Simulation summary

In4Bi (space group P-3m1)
functional: DFT (PBEsol)
lowest optical phonon at the zone centre (negative if imaginary): 22.83 cm⁻¹
reflectance at 589 nm: 86.76 %
refractive index at 589 nm: 1.532
extinction coefficient at 589 nm: 6.314
refractive index at 193 nm: 0.150
extinction coefficient at 193 nm: 1.897

SrRuCuZn (space group R3m)
functional: HSE06 hybrid DFT
lowest optical phonon at the zone centre (negative if imaginary): 60.90 cm⁻¹

Pr2CuN3 (space group Immm)
functional: SevenNet-0 (machine-learned potential)
lowest optical phonon at the zone centre (negative if imaginary): 103.8 cm⁻¹

MoWCu2Rh2 (space group Imm2)
functional: PET-OMat-S (machine-learned potential)
lowest optical phonon at the zone centre (negative if imaginary): -38.48 cm⁻¹

Co4PtMn3 (space group R3m)
functional: MACE-MPA-0 (machine-learned potential)
lowest optical phonon at the zone centre (negative if imaginary): 42.93 cm⁻¹

PdO2F2 (space group P-1)
functional: DFT-LDA
remark: doubtful: it relaxed to a cell whose proportions differ from the given one's by over 8%
lowest optical phonon at the zone centre (negative if imaginary): 133.2 cm⁻¹

Co3Ge2Se2 (space group R-3m)
functional: MACE-MPA-0 (machine-learned potential)
lowest optical phonon at the zone centre (negative if imaginary): -93.98 cm⁻¹

C3H6N2S (space group P21/c), at a pressure of 2 GPa
functional: rVV10
lowest optical phonon at the zone centre (negative if imaginary): 26.97 cm⁻¹

SrPtAu4 (space group P-6m2)
functional: SevenNet-l3i5 (machine-learned potential)
lowest optical phonon at the zone centre (negative if imaginary): 12.88 cm⁻¹

LiSb3O4Cl2 (space group Amm2)
functional: SevenNet-l3i5+D3(BJ) (machine-learned potential)
lowest optical phonon at the zone centre (negative if imaginary): 73.08 cm⁻¹

NaHgSe (space group C2/m)
functional: DFT (PBEsol)
lowest optical phonon at the zone centre (negative if imaginary): 40.04 cm⁻¹

Ti2Co7 (space group C2/m)
functional: MACE-MPA-0 (machine-learned potential)
lowest optical phonon at the zone centre (negative if imaginary): 89.34 cm⁻¹

CdOsF6 (space group R-3)
functional: SevenNet-0 (machine-learned potential)
lowest optical phonon at the zone centre (negative if imaginary): 89.74 cm⁻¹

MgCrMn2B4 (space group Pmmm)
functional: SevenNet-0 (machine-learned potential)
lowest optical phonon at the zone centre (negative if imaginary): 127.7 cm⁻¹

VFeCoPd (space group Pmmm)
functional: DFT (PBEsol)
remark: doubtful
lowest optical phonon at the zone centre (negative if imaginary): 122.3 cm⁻¹

ScTi3Bi2P2 (space group P3m1)
functional: PET-MAD-S 1.6 (machine-learned potential)
lowest optical phonon at the zone centre (negative if imaginary): 67.23 cm⁻¹

SrCaRh2In8 (space group Pmm2)
functional: PET-OMat-S (machine-learned potential)
lowest optical phonon at the zone centre (negative if imaginary): 41.46 cm⁻¹

MnAl2Pb (space group P63/mmc)
functional: MACE-MPA-0 (machine-learned potential)
lowest optical phonon at the zone centre (negative if imaginary): 53.09 cm⁻¹

Ga6AlP3As4 (space group Imm2)
functional: PET-MAD-S 1.6 (machine-learned potential)
lowest optical phonon at the zone centre (negative if imaginary): 50.95 cm⁻¹

CaAlGe (space group P-6m2)
functional: r2SCAN meta-GGA
lowest optical phonon at the zone centre (negative if imaginary): 61.74 cm⁻¹

Ni4SnSi3 (space group Cmm2)
functional: MACE-MPA-0 (machine-learned potential)
remark: doubtful: it relaxed to a cell whose proportions differ from the given one's by over 8%
lowest optical phonon at the zone centre (negative if imaginary): -40.05 cm⁻¹

Rb4IrS4 (space group C2/m)
functional: HSE06 hybrid DFT
remark: not the ground state
lowest optical phonon at the zone centre (negative if imaginary): 46.16 cm⁻¹

C4H3Cl2NS (space group P21/c)
functional: HSE06+D3(BJ)
lowest optical phonon at the zone centre (negative if imaginary): 19.97 cm⁻¹

MgSc2Te4 (space group R-3m)
functional: PET-MAD-S 1.6+D3(BJ) (machine-learned potential)
lowest optical phonon at the zone centre (negative if imaginary): 36.91 cm⁻¹

Bi3Sb2Se (space group Immm)
functional: HSE06 hybrid DFT
lowest optical phonon at the zone centre (negative if imaginary): -88.02 cm⁻¹

Ag4Cu2Sn2SOTe6 (space group Cm)
functional: MACE-MPA-0 (machine-learned potential)
lowest optical phonon at the zone centre (negative if imaginary): 31.40 cm⁻¹

C2H6Cl2SO (space group P21)
functional: PET-MAD-S 1.6+D3(BJ) (machine-learned potential)
lowest optical phonon at the zone centre (negative if imaginary): 21.69 cm⁻¹

SnSc2Se2Te2 (space group Imm2)
functional: PET-MAD-S 1.6 (machine-learned potential)
lowest optical phonon at the zone centre (negative if imaginary): -62.70 cm⁻¹

Ga4AlSb5 (space group Cm)
functional: DFT (PBEsol)
remark: doubtful: it relaxed to a cell whose proportions differ from the given one's by over 8%
lowest optical phonon at the zone centre (negative if imaginary): 32.93 cm⁻¹

NaO2Cl (space group Cmcm)
functional: DFT (PBEsol)
lowest optical phonon at the zone centre (negative if imaginary): -78.24 cm⁻¹
mean electronic relative permittivity: 2.775
long-wavelength refractive index (mean over directions): 1.666

HfTiVN4 (space group Cmc21)
functional: DFT (PBEsol)
lowest optical phonon at the zone centre (negative if imaginary): 83.54 cm⁻¹

SrAg6Si2 (space group P4/mmm)
functional: DFT (PBEsol)
lowest optical phonon at the zone centre (negative if imaginary): 70.37 cm⁻¹